DFT results

At the MACE-MPA-0 (machine-learned potential) level, rock-salt KCl [Fm-3m] (-3.6% biaxial strain in the (001) plane, other dimensions held) shows a ΔE vs. the undeformed cell of 12.38 meV/atom and a ⟨σ∥⟩ (tension positive) of -1.877 GPa.